Calculated properties

crystal & system & method & remark & log10 k_ads→TS (k in s⁻¹) at 100 °C & log10 k_ads→TS (k in s⁻¹) at 200 °C & log10 k_ads→TS (k in s⁻¹) at 300 °C & log10 k_ads→TS (k in s⁻¹) at 400 °C \\
\hline
α-cristobalite SiO2(101) with 4.9 Q3 silanols (single Si-OH) per nm² & reaction O-SnCl* + Sb(SiMe3)3 → O-Sn(Sb(SiMe3)2)* + SiMe3Cl (ligand swap with a co-reactant; following O-H* + SnCl2 → O-SnCl* + HCl; the grafted Sn is bonded to one O and one OH of the surface), 1.63 nm² supercell & transition-state theory on ωB97M-V//r²SCAN+rVV10 & not checked against measurements & -5.8 & -1.9 & 0.6 & 2.3 \\